{"formula": "bare W(110) versus amorphous Ta2O5 with 4.7 OH per nm²", "case": "initial uptake of tetrakis(dimethylamido)hafnium after the inhibitor (dimethylamino)trimethylsilane (100 Pa; a full layer wherever it stays), precursor at 10 Pa", "xc": "transition-state theory on r²SCAN+rVV10 (no better than guessing on published processes)", "remark": "this method missed its lab check on sticking probabilities; first steps on ideal surfaces, not a film's selectivity; one patch of a glass that a learned potential made; the slab has a lower form; this approach missed its lab check on selectivity; uptake on W(110) may be too high", "log10 of the uptake rate on W(110) over that on Ta2O5 (150 °C)": 31.5}